Simulation summary

When La3Ni2Sn7 in Cmmm is calculated with r2SCAN, the permittivity at 633 nm (ε1) is -1.9 and the permittivity at 633 nm (ε2) is 20.
We ran r2SCAN on CaLaSn6 in P4/mmm and found that its permittivity at 633 nm (ε1) is -24 and its permittivity at 633 nm (ε2) is 21.
We ran r2SCAN on Dy6Ni2Sn in Immm and found that its permittivity at 633 nm (ε1) is -2.2 and its permittivity at 633 nm (ε2) is 18.
We ran r2SCAN on MgIr2Al in Fm-3m and found that its permittivity at 633 nm (ε1) is 2.8 and its permittivity at 633 nm (ε2) is 11.
We ran r2SCAN on La3Rh4Zn4 in Immm and found that its permittivity at 633 nm (ε1) is -3.4 and its permittivity at 633 nm (ε2) is 27.
When LaPdGaAl2 in Imm2 is calculated with r2SCAN, the permittivity at 633 nm (ε1) is -7.3 and the permittivity at 633 nm (ε2) is 19.
When YMnFeB2 in I-4m2 is calculated with r2SCAN, the permittivity at 633 nm (ε1) is 2.1 and the permittivity at 633 nm (ε2) is 16.
We ran r2SCAN on Mg2Hf4CN in P-3m1 and found that its permittivity at 633 nm (ε1) is -3.0 and its permittivity at 633 nm (ε2) is 16.
When Hf2MnAu in P4/mmm is calculated with r2SCAN, the permittivity at 633 nm (ε1) is -4.0 and the permittivity at 633 nm (ε2) is 13.
When Hf2AgC in Cmcm is calculated with r2SCAN, the permittivity at 633 nm (ε1) is -2.0 and the permittivity at 633 nm (ε2) is 20.
When BaAu4Si2 in Cmmm is calculated with r2SCAN, the permittivity at 633 nm (ε1) is 1.0 and the permittivity at 633 nm (ε2) is 17.
When Pd7BiP2 in I4/mmm is calculated with r2SCAN, the permittivity at 633 nm (ε1) is -3.6 and the permittivity at 633 nm (ε2) is 16.
When Ba4PtGa3 in Pmm2 is calculated with r2SCAN, the permittivity at 633 nm (ε1) is -0.17 and the permittivity at 633 nm (ε2) is 14.
When rock-salt LaP in Fm-3m is calculated with r2SCAN+rVV10, the permittivity at 633 nm (ε1) is 8.3 and the permittivity at 633 nm (ε2) is 8.2.
When Y3S4 in C2/m is calculated with r2SCAN, the permittivity at 633 nm (ε1) is 2.3 and the permittivity at 633 nm (ε2) is 0.91.
When LaScRuGe2 in I-4m2 is calculated with r2SCAN, the permittivity at 633 nm (ε1) is 5.6 and the permittivity at 633 nm (ε2) is 20.
When FePdSi in P4/nmm is calculated with r2SCAN, the permittivity at 633 nm (ε1) is -1.3 and the permittivity at 633 nm (ε2) is 19.
When NbCuAl in Amm2 is calculated with r2SCAN, the permittivity at 633 nm (ε1) is -3.5 and the permittivity at 633 nm (ε2) is 22.
We ran r2SCAN on HfIr6Zn5 in Cmmm and found that its permittivity at 633 nm (ε1) is 2.4 and its permittivity at 633 nm (ε2) is 15.
We ran r2SCAN on Y5Ir4Au in P4/mmm and found that its permittivity at 633 nm (ε1) is -9.0 and its permittivity at 633 nm (ε2) is 8.6.
When Sc3OsAl3Si2 in P-62m is calculated with r2SCAN, the permittivity at 633 nm (ε1) is 12 and the permittivity at 633 nm (ε2) is 22.
We ran r2SCAN on Sc4Ni2Rh in R-3m and found that its permittivity at 633 nm (ε1) is -1.3 and its permittivity at 633 nm (ε2) is 12.
When V4C3 in R-3m is calculated with r2SCAN, the permittivity at 633 nm (ε1) is -1.2 and the permittivity at 633 nm (ε2) is 25.
We ran r2SCAN+rVV10 on GeAs3 in R-3m and found that its permittivity at 633 nm (ε1) is 13 and its permittivity at 633 nm (ε2) is 15.